Calculated properties

hexagonal Au-Cu compound AuCu3 (space group #194), neutral Au vacancy (V_Au), 24-site supercell, μ_Au at the Au-rich limit by r2SCAN-L (remark: doubtful: it includes the strain energy of another functional's geometry) -> defect formation energy 1.2 eV
tetragonal La-Pd-Au-Sn compound LaPdAuSn2 (space group #129), neutral Au vacancy (V_Au), pure-element reservoirs, 30-atom supercell by r2SCAN meta-GGA -> defect formation energy 1.0 eV